According to MS2, T′-La2CuO4 (space group No. 139) has a density of states within about 0.2 eV of the Fermi level of 0.106 states/eV per atom.
At the DFT-r2SCAN level, ZrIr2Au (space group No. 123) shows a computed band gap of 0.00 eV.
According to DFT-r2SCAN, Nb2NiBi (space group P21/m) has a lattice constant a of 6.043 Å, a lattice constant b of 3.697 Å, a lattice constant c of 6.839 Å, a density of 10.29 g/cm³, a mean distance to the nearest neighbour of 2.603 Å and a β of the conventional cell of 106.7 °.
According to G0W0+BSE, RbNCO (space group R3m) has a binding energy of the lowest direct exciton of 2.311 eV, an energy of the lowest bright exciton of 5.511 eV and a refractive index at 589 nm with excitons of 1.444.
At the rSCAN level, 1T-MoS2 (space group No. 164) (at 4 GPa) shows a density of states within about 0.2 eV of the Fermi level of 0.388 states/eV per atom and a mean Fermi velocity of 4.159 10⁵ m/s.
According to BEEF-vdW, LiNbPt2 (space group No. 123) ((001) biaxial strain, ε = -1%) has a volume of 14.8 Å³/atom.
According to EAM (force field), Fe3Co3Pt2 (space group No. 69) has a shear modulus (Hill average) of 44.19 GPa, a Young's modulus (Hill average) of 122.5 GPa, a Poisson's ratio (Hill average) of 0.386, a longitudinal speed of sound in a polycrystal of 4.294 km/s, a transverse speed of sound in a polycrystal of 1.854 km/s and an elastic Debye temperature of 273.5 K.
According to DFT-HSE06, Sr2Nb2O7 (space group No. 36) ((001) biaxial strain, ε = -1.5%) has a computed band gap of 4.34 eV. Experiment gives unstrained Sr2Nb2O7 (layered perovskite, Cmc21) a band gap of 4.0 eV.